- OH-terminated amorphous SiO2 (4.1 OH nm⁻²), reaction O-H* + InMe3 → O-InMe2* + CH4 (first ligand exchange), in-plane supercell area of 1.45 nm²: r2SCAN+rVV10 (remark: one patch of a glass that a learned potential made) new In-O bond length in the product 2.24 angstrom
- bixbyite In2O3(111) with a bridging hydroxyl coverage of 3.4 OH/nm², reaction O-H* + InCp → O-In* + CpH (first ligand exchange), A = 1.78 nm² per surface cell: r2SCAN+rVV10 length of the newly formed In-O bond in the product 2.18 angstrom